Calculated properties

| Crystal | System | Functional | Remark | d$_{min}$(Ni–Si) [Å] | Largest bond length d(Ni–Si) [Å] | Ni–Sn bond length to the adsorbate [Å] |
|---|---|---|---|---|---|---|
| bare Pnma-NiSi(010) (shortest cell edge along b) | surface Ni atom (bonded to 4 Si, and to Sn of the adsorbate; 0.1 Å above the adsorbate-free surface's top heavy atom) beside reacted Sn(NMe2)4 (split into C6H18N3Sn (on Ni and Si) and C2H6N (on Si)), surface concentration Γ = 0.44 nm⁻² | r2SCAN+rVV10 | the thin slab distorts; the surface is metastable, as it has a lower form; other products may be lower | 2.27 | 2.38 | 2.53 |